First-principles data

According to DD-PBE0 on HSE06 geometries, a Re dopant on an Al site in α-Al$_2$O$_3$ [No. 167] (charge -1, spin 1/2, about C1 symmetry, nucleus: Al with 6 O at 1.85 to 2.00 Å, 3.55 Å from the atom with the most spin) (remark: the isotropic part lacks core polarization) has an a$_{iso}$(²⁷Al) of 17.1 MHz and a ²⁷Al anisotropic hyperfine constant b (A∥ = a + 2b) of 1.26 MHz.
At the r2SCAN on HSE06 geometries level, a pair made of a Li dopant on an Al site and a vacancy on the N sublattice in wurtzite AlN [No. 186] (charge -2, spin 1/2, about Cs symmetry, nucleus: Al with 3 N at 1.90 to 1.92 Å, with the most spin) (remark: the isotropic part lacks core polarization) shows an a$_{iso}$(²⁷Al) of 485 MHz and a ²⁷Al anisotropic hyperfine constant b (A∥ = a + 2b) of 25.4 MHz.